DFT results

BaPdSn3 in I4mm by DFT (r2SCAN) → Ba RMS displacement per axis at 298 K 0.106 Å, Pd RMS displacement per axis at 298 K 0.097 Å, Sn RMS displacement per axis at 298 K 0.100 Å
Mg2MnSnO6 in #146, for T = 300 K by r2SCAN+U → a-axis κ_ph within one 100 nm crystallite 7.3 W/(m·K), lattice thermal conductivity κ_L of an individual 100 nm crystallite along the b axis 7.3 W/(m·K), κ_L ∥ c (within one 100 nm grain) 7.6 W/(m·K)
CsCl-type iron rhodium by DFT (r2SCAN) → average vibrational frequency of the iron atoms 207 1/cm, average vibrational frequency of the rhodium atoms 155 1/cm
Cu2GaAlSe2S2 in C2 by DFT (r2SCAN) (remark: signs depend on the cell's orientation) → e14 component of the piezoelectric stress tensor 0.03 C/m2, e16 component of the piezoelectric stress tensor 0.05 C/m2, e21 component of the piezoelectric stress tensor 0.07 C/m2, e22 component of the piezoelectric stress tensor -0.01 C/m2, e23 component of the piezoelectric stress tensor -0.05 C/m2, e25 component of the piezoelectric stress tensor 0.02 C/m2